Within HSE, Sr3NbFe2S9 (P-3m1) (remark: doubtful: it includes the strain energy of another functional's geometry) is found to have an enthalpy of formation of -1.1 eV/atom.
LaLuCu2O5 (Cm) (+2.4% uniaxial strain along [010]) was studied in r²SCAN, where its near-Fermi-level density of states (DOS, window half-width ≈ 0.2 eV) equals 0.265 states/eV per atom, its energy relative to the unstrained structure equals 3.747 meV atom⁻¹ and its uniaxial stress σ (positive in tension) equals 3.909 GPa.
Within MACE-MPA-0 (machine-learned potential), CaSnNb2O8 (I-4m2) is found to have a lowest q = 0 optical phonon frequency ν_opt (minus sign if imaginary) of -153.2 cm⁻¹.
Within GGA-PBEsol, inverse Heusler Fe2CoGe is found to have a Poisson's ratio νH in the Hill approximation of 0.329, a polycrystalline longitudinal sound velocity of 6.147 km s⁻¹, an aggregate shear-wave velocity VS of 3.100 km s⁻¹ and a Debye temperature from elastic wave velocities of 463.0 K.